Calculated properties

formula & case & functional & remark & one-third of the trace of the ¹⁷O hyperfine tensor [MHz] & principal value of A(¹⁷O) with the smallest magnitude [MHz] & principal value of A(¹⁷O) with the second-largest magnitude [MHz] & ¹⁷O hyperfine coupling A_zz (largest-magnitude principal value) [MHz] \\
\hline
low-density a-InGaZnO4 (ρ = 5.24 g/cm³) & O atom (neighbours In at 2.11 Å (which has 4 O), In at 2.14 Å (4 O), In at 2.20 Å (5 O), In at 2.32 Å (6 O); 3.58 Å from the defect) at an O vacancy holding one H (charge 0; as H on metal; the missing O was bonded to 2 In and 1 Zn; nearest metals In at 1.8 Å, In at 1.9 Å, Zn at 2.2 Å, Zn at 2.5 Å and In at 3.5 Å) & HSE06 on r2SCAN geometries & not checked against measurements; a learned potential made the glass; this form is never the stable one in HSE06 & -40.3 & -31.8 & -31.9 & -57.3 \\